{"formula": "amorphous TiO₂ with 4.1 OH/nm²", "case": "reaction O-H* + RuCp2 → O-Ru(C5H5)* + CpH (RuCp2 = bis(cyclopentadienyl)ruthenium), 1.46 nm² cell, gas at 10 Pa", "xc": "transition-state theory on rev-vdW-DF2//r2SCAN+rVV10", "remark": "this method missed its lab check on sticking probabilities; one patch of a glass that a learned potential made", "log10(net TOF / s⁻¹) at 150 °C, without competing reactions": -9.0, "log10(net TOF / s⁻¹) at 250 °C, without competing reactions": -7.4, "log10(net TOF / s⁻¹) at 350 °C, without competing reactions": -6.4, "log10(net TOF / s⁻¹) at 450 °C, without competing reactions": -5.6}
{"formula": "aqueous cleavage of the Si-O bond of Si(OH)3-OH by HF with acetic acid", "case": "3 further explicit waters, etchant at 1 mol/L, its parts already together, associative path", "xc": "r2SCAN-D4/SMD//B3LYP-D4", "remark": "this method missed its lab check", "ΔGPC relative to isolated reactants (T = 25 °C) [kJ/mol]": -9.5}
{"formula": "the gas-phase reaction GeH2(NH2Me) → GeH2 + MeNH2", "xc": "PBE0-D3(BJ)", "initial-state Ge-N bond length for the ligand that is lost [Å]": 2.149, "total Mayer-Wiberg bond order to the leaving ligand": 0.53, "relaxed force constant of the dissociating bond [N/m]": 101, "sum of Bader atomic charges over the leaving ligand in the reactant [e]": 0.13, "vertical electronic dissociation energy (unrelaxed fragments) [kJ/mol]": 128}
{"formula": "gaseous Co2(CO)8⁺", "case": "doublet, rearranged, cation of: dicobalt octacarbonyl", "xc": "ωB97X-D3(BJ)", "vibrational zero-point energy [eV]": 1.824}
{"formula": "gas-phase dissociative ionization e⁻ + Cu(hfac)(vtms) → Cu(hfac)⁺ + SiMe3(vinyl) + 2 e⁻", "case": "hfac: hexafluoroacetylacetonato, vtms: vinyltrimethylsilane", "xc": "ωB97M-V//ωB97X-D3(BJ)", "remark": "not checked against measurements; the double hybrid and the other functionals disagree", "thermochemical threshold at 0 K [eV]": 10.66}
{"formula": "monoclinic gallium oxide", "case": "Nᵢ, charge +2, spin 1/2, about C1 symmetry, nucleus: O with 1 N at 1.30 Å and 2 Ga at 1.99 to 2.17 Å, 1.3 Å from the atom with the most spin", "xc": "HSE", "¹⁷O HFC principal value Aii (lowest in magnitude) [MHz]": 13.0, "oxygen-17 hyperfine interaction tensor eigenvalue with the middle absolute value [MHz]": 14.8, "largest-magnitude principal value of the ¹⁷O hyperfine tensor [MHz]": -69.4, "core contribution to the ¹⁷O Fermi contact term [MHz]": 20.3}
{"formula": "the reaction CH3CHC(C)O* + O* → CH2CHC(C)O* + OH* on Mo(321)", "xc": "rev-vdW-DF2", "remark": "this method missed its lab check", "transition-state energy relative to the separately adsorbed reactants [eV]": 1.41}
{"formula": "amorphous WO3 with 4.1 OH per nm² (a model of tungsten's native oxide)", "case": "reaction SiMe3(NMe2) → SiMe3* + NMe2* (SiMe3(NMe2) = (dimethylamino)trimethylsilane), 1.46 nm² cell", "xc": "r2SCAN+rVV10", "remark": "not checked against measurements; one patch of a glass that a learned potential made", "annealed-surface reaction energy, separated reactants to adsorbed products [eV]": -1.22}